DFT results

According to a calculation of masses (PBEsol's bands fitted to HSE06's, with spin-orbit coupling), trigonal Ge<sub>2</sub>Se<sub>3</sub>Zn (space group P3m1) has a HSE06 Fermi surface complexity factor for electrons of 10.7, an electron density-of-states effective mass (HSE06) of 1.41 mₑ, a HSE06 electron effective mass along the lightest direction of 0.23 mₑ, an effective mass m* of electrons along the axis of largest mass from the HSE06 hybrid functional of 0.33 mₑ, a smallest HSE06 direct gap between the first and second conduction bands near the band edge of 1.06 eV and an assured electron Fermi-surface complexity factor N<sub>v</sub>*K* at the HSE06 level of 10.7.
At the a calculation of masses (PBEsol's bands fitted to HSE06's, with spin-orbit coupling) level, SiAsH (space group P3m1) shows a HSE06 Fermi surface complexity factor for electrons of 6.9, an electron density-of-states effective mass (HSE06) of 1.05 mₑ, a HSE06 electron effective mass along the lightest direction of 0.22 mₑ, an effective mass m* of electrons along the axis of largest mass from the HSE06 hybrid functional of 0.81 mₑ, a smallest HSE06 direct gap between the first and second conduction bands near the band edge of 1.25 eV and an assured electron Fermi-surface complexity factor N<sub>v</sub>*K* at the HSE06 level of 6.9.
According to HSE06 hybrid DFT, tetragonal BaN<sub>2</sub>RaZn (space group P4/nmm) has a HSE06 Fermi surface complexity factor for electrons of 2.9, an electron density-of-states effective mass (HSE06) of 1.61 mₑ, a HSE06 electron effective mass along the lightest direction of 0.43 mₑ, an effective mass m* of electrons along the axis of largest mass from the HSE06 hybrid functional of 1.37 mₑ, a smallest HSE06 direct gap between the first and second conduction bands near the band edge of 0.00 eV and an assured electron Fermi-surface complexity factor N<sub>v</sub>*K* at the HSE06 level of 2.9.
At the a calculation of masses (PBEsol's bands fitted to HSE06's, with spin-orbit coupling) level, trigonal GeSe<sub>2</sub>Zn (space group P3m1) shows a HSE06 Fermi surface complexity factor for electrons of 3.1, an electron density-of-states effective mass (HSE06) of 0.61 mₑ, a HSE06 electron effective mass along the lightest direction of 0.19 mₑ, an effective mass m* of electrons along the axis of largest mass from the HSE06 hybrid functional of 7.26 mₑ, a smallest HSE06 direct gap between the first and second conduction bands near the band edge of 1.25 eV and an assured electron Fermi-surface complexity factor N<sub>v</sub>*K* at the HSE06 level of 3.1.
According to a calculation of masses (PBEsol's bands fitted to HSE06's, without spin-orbit coupling), antifluorite Li<sub>2</sub>S (space group Fm-3m) has a HSE06 Fermi surface complexity factor for electrons of 3.1, an electron density-of-states effective mass (HSE06) of 0.84 mₑ, a HSE06 electron effective mass along the lightest direction of 0.39 mₑ, an effective mass m* of electrons along the axis of largest mass from the HSE06 hybrid functional of 0.39 mₑ, a smallest HSE06 direct gap between the first and second conduction bands near the band edge of 3.00 eV and an assured electron Fermi-surface complexity factor N<sub>v</sub>*K* at the HSE06 level of 3.1.
According to a calculation of masses (PBEsol's bands fitted to HSE06's, without spin-orbit coupling), trigonal As<sub>2</sub>Mg<sub>2</sub>Sr (space group P-3m1) has a HSE06 Fermi surface complexity factor for electrons of 7.0, an electron density-of-states effective mass (HSE06) of 1.33 mₑ, a HSE06 electron effective mass along the lightest direction of 0.26 mₑ, an effective mass m* of electrons along the axis of largest mass from the HSE06 hybrid functional of 1.79 mₑ, a smallest HSE06 direct gap between the first and second conduction bands near the band edge of 1.39 eV and an assured electron Fermi-surface complexity factor N<sub>v</sub>*K* at the HSE06 level of 7.0.
At the a calculation of masses (PBEsol's bands fitted to HSE06's, without spin-orbit coupling) level, rhombohedral Br<sub>2</sub>Ca<sub>2</sub>P<sub>2</sub>Th (space group R-3m) shows a HSE06 Fermi surface complexity factor for electrons of 7.5, an electron density-of-states effective mass (HSE06) of 2.51 mₑ, a HSE06 electron effective mass along the lightest direction of 0.45 mₑ, an effective mass m* of electrons along the axis of largest mass from the HSE06 hybrid functional of 13.36 mₑ, a smallest HSE06 direct gap between the first and second conduction bands near the band edge of 1.66 eV and an assured electron Fermi-surface complexity factor N<sub>v</sub>*K* at the HSE06 level of 7.5.